Be/Ta co-substituted rutile TiO2 (1 Be and 2 Ta per 8 f.u., each replacing one Ti), lowest arrangement found, stress-free, space group Cm by r²SCAN+rVV10 (remark: not checked against measurements; the rutile cell is partly reconstructed) => mean bond length of Ta 1.973 Å, shortest bond of Ta 1.886 Å, effective coordination number of Ta 5.7, largest displacement of Ta from its ideal site 0.17 Å, mean bond length of Ti 1.942 Å, shortest bond of Ti 1.808 Å